## orthorhombic WGeSi2O8 in Pmmm
r2SCAN results
density of electronic states g(E) within roughly 0.4 eV on either side of the Fermi level: 0.200 states/eV per atom

## monoclinic tungstic oxide in P21/c, ε_biax = +4.5% in the (001) plane, all other strains zero
PBE results
remark: doubtful
CBM effective mass: 0.50 m_e
measured: unstrained WO3 (P21/c): electron mass = 0.9 m_e (298 K, approximate value)

## monoclinic Hf3Zr2C4N in Cm, -1% biaxial strain parallel to (100)
LAK results
density of electronic states g(E) within roughly 0.2 eV on either side of the Fermi level: 0.138 states/eV per atom

## rhombohedral In4PAs3 in R3m, at 1 GPa
PBEsol results
calculated E_g: 0.00 eV

## trigonal InGaPAs in P3m1
PBEsol+D3 results
wavenumber of the lowest-lying optical phonon at the Brillouin zone centre (negative if imaginary): 44.68 1/cm

## high-temperature clinoenstatite (MgSiO3) in C2/c, +0.5% uniaxial strain along [100]
HSE06@PBE results
calculated E_g (direct): 6.516 eV
measured: unstrained MgSiO3 (enstatite, Pbca): band gap = 8.8 eV (300 K, normal-incidence specular reflectance)

## orthorhombic LiNiVO4 (lithium nickel vanadate) in Cmcm, shear strain of +1.8% between the [010] and [100] directions
PBE results
mean nearest-neighbor separation: 1.799 Å
shortest V–neighbor distance in the first coordination shell: 1.698 Å
maximum first-shell bond length around vanadium: 1.780 Å

## Mg3MnO4 in Pm-3m, -1% biaxial strain in the (001) plane
PBEsol results
CBM effective mass: 0.34 m_e